First-principles data

Task: estimate the RPBE + transition-state theory with r2SCAN vibrations result for the Si surface vacancy on CsCl-structured RuSi(110) with mixed Ru–Si termination (bulk-terminated surface) (remark: the same calculation in r2SCAN missed its lab check on pure metals' adatoms).
Answer: log10 of the defect diffusivity along [001] in cm²/s at 300 °C -8.6, lg(δD) for surface mass transport parallel to [001], δD in cm³/s, T = 100 °C, stoichiometric crystal -48.3, lg(δD) for surface mass transport parallel to [001], δD in cm³/s, T = 300 °C, stoichiometric crystal -34.9 and lg(δD) for surface mass transport parallel to [001], δD in cm³/s, T = 400 °C, stoichiometric crystal -31.2